Simulation summary

PdNi3 (space group R-3m), (10-10) surface, 5.9 Å film by HSE06 → net magnetic moment μ 0.78 Bohr magnetons per atom
CoNi3 (space group Imm2), (100) surface, 7.3 Å film by HSE06 (remark: doubtful: the run may have ended in a false, metastable or unconverged electronic or spin state) → net magnetic moment μ 1.20 Bohr magnetons per atom
Ti$_2$NiAl$_3$, slab cut parallel to the (10$\bar{1}$0) plane, ~9 Å thick, indexed on the ordered crystal's axes by HSE06 → net magnetic moment μ 0.47 Bohr magnetons per atom
cubic Co3AuN (space group Pm-3m) by OFR2 → net magnetic moment μ 0.90 Bohr magnetons per atom
cesium hexachlororuthenate(IV) (space group Fm-3m, #225), (110) slab, 14.3 Å film by HISS → net magnetic moment μ 0.22 Bohr magnetons per atom
YFeCrSi$_2$ (space group I$\bar{4}$m2) by TASK → net magnetic moment μ 0.81 Bohr magnetons per atom
KMnF$_4$ (space group P2$_1$/c), (010)-oriented surface, t$_{film}$ = 11.5 Å by HSE06 → net magnetic moment μ 0.67 Bohr magnetons per atom
FeTa$_2$O$_6$ (space group C2/m) by LDA → net magnetic moment μ 0.44 Bohr magnetons per atom
(10-10)-oriented NbWMn4 surface (space group P-3m1, No. 164), 4.1 Å film by PBEsol (remark: doubtful) → net magnetic moment μ 0.39 Bohr magnetons per atom
corundum-type V$_2$O$_3$ (space group R$\bar{3}$c), (10$\bar{1}$1)-oriented surface, t$_{film}$ = 6.0 Å by BEEF-vdW → net magnetic moment μ 0.80 Bohr magnetons per atom
Fe$_2$Co$_3$Pd$_3$ (space group P$\bar{1}$) by HSE06 → net magnetic moment μ 1.64 Bohr magnetons per atom
GdCd$_3$ (space group P6$_3$/mmc) by HISS → net magnetic moment μ 1.87 Bohr magnetons per atom
Fe$_2$Co$_5$Si (space group Pbam), (100)-oriented surface, t$_{film}$ = 7.2 Å by r²SCAN → net magnetic moment μ 1.81 Bohr magnetons per atom
alpha-Co (space group P6$_3$/mmc), (0001)-oriented surface, t$_{film}$ = 13.9 Å by PBEsol → net magnetic moment μ 1.58 Bohr magnetons per atom
Np$_2$Pt$_2$In (space group P4/mbm) by vdW-DF2 (remark: not the ground state) → net magnetic moment μ 1.47 Bohr magnetons per atom
SrMnPdAs$_2$ (space group I$\bar{4}$m2), (100)-oriented surface, t$_{film}$ = 8.3 Å by PBEsol → net magnetic moment μ 0.46 Bohr magnetons per atom
RuAgCu2, (11-20) film, about 8 Å thick by HSE06 → net magnetic moment μ 0.36 Bohr magnetons per atom
MnNiP (space group P4/nmm) by HSE06 → net magnetic moment μ 1.34 Bohr magnetons per atom
Fe$_6$Ge$_2$P (space group P$\bar{6}$2m), (10$\bar{1}$0)-oriented surface, t$_{film}$ = 5.5 Å by HSE06 → net magnetic moment μ 1.86 Bohr magnetons per atom
Ru$_3$Rh$_3$Co (space group R3m), (11$\bar{2}$0)-oriented surface, t$_{film}$ = 5.3 Å by r²SCAN → net magnetic moment μ 0.66 Bohr magnetons per atom
HfPdCu, slab cut parallel to the (110) plane, roughly 7 Å in thickness, outermost Cu sites occupied by Mn by PBEsol → net magnetic moment μ 0.80 Bohr magnetons per atom
CrI3 (space group R-3), sheet, 2 layers by rVV10 → net magnetic moment μ 0.75 Bohr magnetons per atom
lacunar spinel V$_4$GeSe$_8$, (001)-oriented surface, t$_{film}$ = 5.0 Å by r²SCAN (remark: doubtful: the result may owe much to the strain of another method's geometry) → net magnetic moment μ 0.46 Bohr magnetons per atom
tetragonal K2TlFeO4 (space group I-4) by r²SCAN (remark: not the ground state) → net magnetic moment μ 0.62 Bohr magnetons per atom
HfTa$_2$Mn$_3$ (space group P4/mmm) by r2SCAN+rVV10 → net magnetic moment μ 0.07 Bohr magnetons per atom
HfTiVSe$_6$ (space group Cm), nanosheet, thickness 1 layer by r²SCAN → net magnetic moment μ 0.15 Bohr magnetons per atom
CoCu$_4$Al$_5$ (space group C2/m), (010)-oriented surface, t$_{film}$ = 4.0 Å by HISS → net magnetic moment μ 0.16 Bohr magnetons per atom
Fe$_5$Ag$_2$Pt$_2$Ni (space group Pmm2) by HSE06 → net magnetic moment μ 1.74 Bohr magnetons per atom
FeCoNiAu$_3$ (space group Pm) by r²SCAN → net magnetic moment μ 0.96 Bohr magnetons per atom
Fe6SiGe2 (space group P-62m) by WC → net magnetic moment μ 1.34 Bohr magnetons per atom
Mn$_3$Au$_4$ (space group I4/mmm), (110)-oriented surface, t$_{film}$ = 9.3 Å by GAM (remark: not the ground state) → net magnetic moment μ 1.84 Bohr magnetons per atom
Mn2Ge (space group I4/mmm), (001) surface, 12.3 Å film by PBEsol+SOC → net magnetic moment μ 1.05 Bohr magnetons per atom